Zr$_{2}$Ti$_{3}$RuN$_{6}$ (010) in C2/m, monoclinic, 13.8 Å film by r2SCAN+D3(BJ) → workfunction 3.0 eV
Zr$_{2}$TiVN$_{4}$ (11$\bar{2}$0) in R3m, rhombohedral, 7.7 Å film by r2SCAN meta-GGA → workfunction 3.0 eV
Y2CuGa, (110) film, about 7 Å thick, with Au for the outermost Ga by DFT (PBEsol) → workfunction 3.4 eV
Sr$_{2}$CaAu$_{2}$ (101) in P4/mbm, tetragonal, 11.8 Å film by BLYP → workfunction 1.4 eV
ScCoGe (10$\bar{1}$0) in P$\bar{6}$2m, hexagonal, 16.5 Å film by HSE06 hybrid DFT → workfunction 3.5 eV
Mg$_{3}$PdAl$_{3}$Ge$_{2}$ (10$\bar{1}$0) in P$\bar{6}$2m, hexagonal, 5.8 Å film by HSE06 hybrid DFT → workfunction 4.2 eV
HfRhAs (001) in Pnma, orthorhombic, 11.3 Å film by AM05 → workfunction 3.6 eV
ZrGe$_{3}$ (001) in Cmcm, orthorhombic, 7.6 Å film by HLE16 → workfunction 5.0 eV
Hf4Zr2CN5 in C2/m, (010) surface, 14.5 Å film by r2SCAN+SOC → workfunction 3.1 eV
SrAuAg2 in R3m, (11-20) surface, 9.3 Å film by MS0 → workfunction 3.7 eV
Ir$_{8}$Ni (110) in I4/mmm, tetragonal, 11.4 Å film by DFT (PBEsol) → workfunction 5.7 eV
InSn$_{2}$ (001) in I4/mmm, tetragonal, 7.4 Å film by HSE06 hybrid DFT → workfunction 4.0 eV
Zr2Pt2AlBi in I-42d, (110) surface, 8.9 Å film by DFT (PBEsol) → workfunction 4.0 eV
Pt$_{3}$Cu$_{4}$ (100) in I4/mmm, tetragonal, 6.8 Å film by BEEF-vdW → workfunction 5.0 eV
Mg$_{2}$ZnO$_{3}$, film with its surfaces parallel to the (001) planes, about 13 Å thick ({100} on the underlying cubic axes), with Cu for the outermost Zn by DFT-LDA → workfunction 5.8 eV
W$_{2}$Cr, film with its surfaces parallel to the (101) planes, about 12 Å thick ({310} on the underlying cubic axes), with Si for the outermost W by r2SCAN meta-GGA → workfunction 4.6 eV
CaRuCoSi$_{2}$ (100) in I$\bar{4}$m2, tetragonal, 12.0 Å film by HSE06 hybrid DFT → workfunction 4.2 eV
Mg$_{2}$V$_{3}$O$_{8}$ (100) in C2/m, monoclinic, 14.6 Å film by DFT (PBEsol) → workfunction 3.0 eV
Ru3PtAl4 in R-3m, (11-20) surface, 6.3 Å film by HSE06 hybrid DFT → workfunction 4.7 eV
CoPdAu$_{2}$Sn$_{4}$ (010) in C2/m, monoclinic, 10.3 Å film by BLYP → workfunction 4.2 eV
Ti$_{2}$TaC$_{2}$N (10$\bar{1}$0) in P$\bar{3}$m1, trigonal, 8.0 Å film by N12 → workfunction 3.8 eV
CaPt$_{2}$GaSi (100) in P4/nmm, tetragonal, 4.1 Å film by DFT (PBEsol) → workfunction 3.7 eV
Y$_{3}$Pt (100) in Pnma, orthorhombic, 3.5 Å film by HSE06 hybrid DFT (remark: doubtful: the run may have ended in a false, metastable or unconverged electronic or spin state) → workfunction 2.4 eV
Mg$_{4}$Rh$_{2}$PtAu (10$\bar{1}$0) in R$\bar{3}$m, rhombohedral, 3.8 Å film by r2SCAN meta-GGA → workfunction 3.8 eV